First-principles data

When the reaction O-SiHMe(OEt)* + H2O → O-SiHMe(OH)* + EtOH (co-reactant's ligand exchange; following O-H* + SiHMe(OEt)2 → O-SiHMe(OEt)* + EtOH; the grafted Si is bonded to one O of the surface) on (101) surface of α-cristobalite SiO$_2$ with 4.9 Q³ silanols per nm² (simulation cell of area 1.63 nm²) is calculated with r²SCAN+rVV10, the final length of the Si-O bond formed in the reaction is 1.65 Å and the final length of the H-O bond formed in the reaction is 0.98 Å.